Calculated properties

Formula  Symmetry  System  Method  Theoretical largest energy gap near the Fermi level [eV]  Theoretical HOMO-LUMO energy gap ΔEHL [eV]
monoclinic PbCO2Cl  C2/m, No. 12  I substitutional on Cl, 1 in 8  HLE17  3.497  3.497